First-principles data

Calculations on the (11-20) surface of Al3PAs2 in P3m1 (6.0 Å film) with PBE yield a surface energy of 0.80 J/m².
With MACE-MPA-0 (machine-learned potential), we obtain for an orthorhombic IrNi2Cu(1 1 0) slab in Pmmm (6.4 Å thin film) a surface energy of 1.77 J/m².
With PBE, we obtain for a monoclinic Co2Al5(1 1 0) slab in C2/m (10.4 Å thin film) (remark: doubtful: it includes the strain energy of another functional's geometry) a surface energy of 1.70 J/m².
Calculations on the (001) surface of HfVO4 in P21/c (10.2 Å film) with PET-OMat-S (machine-learned potential) yield a surface energy of 1.12 J/m².
Calculations on an o-HfO2(0 1 0) slab in Pca21 (5.0 Å thin film) with PBEsol yield a surface energy of 1.81 J/m².
With PBE, we obtain for a rhombohedral MgZnO2(11-20) slab in R-3m (8.9 Å thin film) (remark: doubtful: it includes the strain energy of another functional's geometry) a surface energy of 1.66 J/m².
With PET-MAD-S 1.6 (machine-learned potential), we obtain for a tetragonal Pt2AgZn(1 1 0) slab in P4/mmm (6.1 Å thin film) a surface energy of 1.60 J/m².
Calculations on a monoclinic GeSi2N4(0 1 0) slab in P21/m (4.4 Å thin film) with optB88-vdW (remark: doubtful: it includes the strain energy of another functional's geometry) yield a surface energy of 2.79 J/m².